Computed values

- CoNi2Cu3 in P3m1: PBEsol volume 10.8 Å³/atom
- Co2NiPtCu4 in P4mm, 1/1 superlattice: PBE volume 12.2 Å³/atom
- WMo2 in Fmmm: EAM (force field) volume 15.8 Å³/atom
- Al2AsP in P3m1, 3/3 superlattice: r2SCAN volume 21.7 Å³/atom